Computed values

crystal  case  theory  remark  mean energy of the Y d level in the conduction band (above the valence band edge) [eV]  bottom of the Y d level in the conduction band (above the valence band edge) [eV]  top of the Y d level in the conduction band (above the valence band edge) [eV]  filling of the Y d level in the conduction band [%]  share on Y of the Y d level in the conduction band [%]
F-43m GaSb containing 5.5×10²⁰ cm⁻³ of Y_Ga defects (3.12% of Ga sites)  neutral dopant superlattice, lattice fixed at the undoped r2SCAN+rVV10 value, 3m site, without SOC  r2SCAN  not checked against measurements; another form is close in energy, and other methods may prefer it  1.04  0.84  1.15  0.0  30